* low-density a-InGaZnO₄ (ρ = 5.53 g/cm³), Ga atom (bonded to 5 O; 3.92 Å from the defect) at an O vacancy (charge 0; the missing O was bonded to 3 In and 1 Ga; nearest metals In at 1.7 Å, Ga at 1.8 Å, In at 2.4 Å, In at 2.6 Å and Zn at 3.3 Å): r²SCAN (remark: not checked against measurements; a learned potential made the glass; with the core hole its sign may differ) initial-state Ga 1s binding-energy shift (relative to its element's mean in the defect-free film) 0.10 eV, initial-state Ga 1s binding-energy shift (relative to the same atom without the defect) 0.03 eV
* amorphous In-Ga-Zn oxide (In:Ga:Zn = 2:3:1), Ga atom (bonded to 4 O; 3.25 Å from the defect) at interstitial H (charge -1; as H on metal; nearest metals Ga at 1.8 Å, In at 2.0 Å, Ga at 2.8 Å, Ga at 3.0 Å and Ga at 3.2 Å): r²SCAN (remark: not checked against measurements; a learned potential made the glass; usually not the lowest form at this charge; without the cell's charged background, about 0.2 eV higher per unit of positive charge; with the core hole its sign may differ) initial-state Ga 1s binding-energy shift (relative to its element's mean in the defect-free film) -0.30 eV, initial-state Ga 1s binding-energy shift (relative to the same atom without the defect) -0.06 eV
* amorphous In-Ga-Zn oxide (In:Ga:Zn = 4:2:3), Ga atom (bonded to 4 O; 3.72 Å from the defect) at interstitial H (charge +1; as a hydroxyl; nearest metals Zn at 2.3 Å, Zn at 2.4 Å, In at 2.7 Å, In at 2.8 Å and Ga at 2.9 Å): r²SCAN (remark: not checked against measurements; a learned potential made the glass; the structure isn't a minimum in HSE06; includes a lasting rearrangement of the glass; without the cell's charged background, about 0.2 eV higher per unit of positive charge; with the core hole its sign may differ) initial-state Ga 1s binding-energy shift (relative to its element's mean in the defect-free film) -0.39 eV, initial-state Ga 1s binding-energy shift (relative to the same atom without the defect) -0.05 eV
* amorphous Ga2O3, Ga atom (neighbours O at 1.82, 1.84, 1.86 and 1.91 Å; nearest metal Ga at 2.97 Å; 2.85 Å from the defect) at an O vacancy (charge +2; the missing O was bonded to 3 Ga; nearest metals Ga at 2.6 Å, Ga at 2.8 Å, Ga at 2.8 Å, Ga at 3.0 Å and Ga at 3.2 Å): r²SCAN (remark: not checked against measurements; a learned potential made the glass; without the cell's charged background, about 0.2 eV higher per unit of positive charge; with the core hole its sign may differ) initial-state Ga 1s binding-energy shift (relative to its element's mean in the defect-free film) 0.60 eV, initial-state Ga 1s binding-energy shift (relative to the same atom without the defect) 0.47 eV
* amorphous InGaZnO_x (In/Ga/Zn molar ratio 3/1/1), Ga atom (with a share of the trapped electrons; neighbours O at 1.85, 1.87 and 1.98 Å; nearest metal In at 2.67 Å; 4.91 Å from the defect) at an O vacancy holding one H (charge -1; as H on metal; the missing O was bonded to 3 In and 1 Ga; nearest metals Ga at 1.7 Å, In at 2.4 Å, In at 2.6 Å, In at 2.9 Å and In at 3.4 Å): r²SCAN (remark: not checked against measurements; a learned potential made the glass; it may ionize in a larger cell; metals trap two of the electrons, and in HSE06 such forms are almost never as stable as charge +1; includes a lasting rearrangement of the glass; without the cell's charged background, about 0.2 eV higher per unit of positive charge; with the core hole its sign may differ) initial-state Ga 1s binding-energy shift (relative to its element's mean in the defect-free film) -0.20 eV, initial-state Ga 1s binding-energy shift (relative to the same atom without the defect) 0.00 eV
* amorphous GaZnO_x (Ga/Zn = 1/2), Ga atom (bonded to 4 O; 3.53 Å from the defect) at interstitial H (charge -1; as H on metal; nearest metals Ga at 1.5 Å, Zn at 2.2 Å, Zn at 2.3 Å, Zn at 2.9 Å and Zn at 3.4 Å): r²SCAN (remark: not checked against measurements; a learned potential made the glass; usually not the lowest form at this charge; without the cell's charged background, about 0.2 eV higher per unit of positive charge; with the core hole its sign may differ) initial-state Ga 1s binding-energy shift (relative to its element's mean in the defect-free film) 0.26 eV, initial-state Ga 1s binding-energy shift (relative to the same atom without the defect) -0.33 eV
* amorphous InGaZnO_x (In/Ga/Zn molar ratio 1/1/2), Ga atom (bonded to 4 O; 3.91 Å from the defect) at interstitial H (charge +1; as a hydroxyl; nearest metals In at 2.5 Å, Zn at 2.5 Å, In at 2.7 Å, In at 2.7 Å and Zn at 2.7 Å): r²SCAN (remark: not checked against measurements; a learned potential made the glass; without the cell's charged background, about 0.2 eV higher per unit of positive charge; with the core hole its sign may differ) initial-state Ga 1s binding-energy shift (relative to its element's mean in the defect-free film) -0.29 eV, initial-state Ga 1s binding-energy shift (relative to the same atom without the defect) 0.13 eV
* amorphous InGaZnO_x (In/Ga/Zn molar ratio 1/3/2), Ga atom (bonded to 4 O; 2.77 Å from the defect) at an O vacancy (charge +2; the missing O was bonded to 1 In, 1 Ga and 1 Zn; nearest metals Zn at 1.7 Å, Ga at 2.0 Å, In at 2.3 Å, Ga at 2.6 Å and Ga at 2.8 Å): r²SCAN (remark: not checked against measurements; a learned potential made the glass; without the cell's charged background, about 0.2 eV higher per unit of positive charge; with the core hole its sign may differ) initial-state Ga 1s binding-energy shift (relative to its element's mean in the defect-free film) 0.68 eV, initial-state Ga 1s binding-energy shift (relative to the same atom without the defect) 0.46 eV
* amorphous InGaZnO_x (In/Ga/Zn molar ratio 1/2/1), Ga atom (bonded to 4 O and 1 H; to 5 O without the defect; 2.06 Å from the defect) at interstitial H (charge -1; as H on metal; nearest metals Zn at 1.5 Å, Ga at 2.1 Å, In at 3.3 Å, Zn at 3.4 Å and Ga at 3.5 Å): r²SCAN (remark: not checked against measurements; a learned potential made the glass; usually not the lowest form at this charge; includes a lasting rearrangement of the glass; without the cell's charged background, about 0.2 eV higher per unit of positive charge; with the core hole its sign may differ) initial-state Ga 1s binding-energy shift (relative to its element's mean in the defect-free film) 0.04 eV, initial-state Ga 1s binding-energy shift (relative to the same atom without the defect) 0.34 eV
* amorphous Ga-Zn oxide (Ga:Zn = 2:1), Ga atom (bonded to 4 O; 2.64 Å from the defect) at an O vacancy (charge +2; the missing O was bonded to 2 Ga and 2 Zn; nearest metals Ga at 1.8 Å, Zn at 2.3 Å, Zn at 2.6 Å, Ga at 2.6 Å and Zn at 3.0 Å): r²SCAN (remark: not checked against measurements; a learned potential made the glass; includes a lasting rearrangement of the glass; without the cell's charged background, about 0.2 eV higher per unit of positive charge; with the core hole its sign may differ) initial-state Ga 1s binding-energy shift (relative to its element's mean in the defect-free film) 0.39 eV, initial-state Ga 1s binding-energy shift (relative to the same atom without the defect) 0.56 eV
* amorphous InGaZnO_x (In/Ga/Zn molar ratio 3/2/1), Ga atom (bonded to 4 O; 3.42 Å from the defect) at interstitial H (charge -1; as H on metal; nearest metals Zn at 1.8 Å, In at 1.9 Å, Ga at 2.9 Å, Zn at 3.1 Å and In at 3.1 Å): r²SCAN (remark: not checked against measurements; a learned potential made the glass; usually not the lowest form at this charge; without the cell's charged background, about 0.2 eV higher per unit of positive charge; with the core hole its sign may differ) initial-state Ga 1s binding-energy shift (relative to its element's mean in the defect-free film) -0.11 eV, initial-state Ga 1s binding-energy shift (relative to the same atom without the defect) -0.24 eV
* amorphous InGaO_x (In/Ga = 1/1), Ga atom (bonded to 4 O; 3.32 Å from the defect) at interstitial H (charge -1; as H on metal; nearest metals Ga at 1.7 Å, In at 2.0 Å, Ga at 3.3 Å, In at 3.3 Å and In at 3.4 Å): r²SCAN (remark: not checked against measurements; a learned potential made the glass; usually not the lowest form at this charge; without the cell's charged background, about 0.2 eV higher per unit of positive charge; with the core hole its sign may differ) initial-state Ga 1s binding-energy shift (relative to its element's mean in the defect-free film) -0.31 eV, initial-state Ga 1s binding-energy shift (relative to the same atom without the defect) -0.13 eV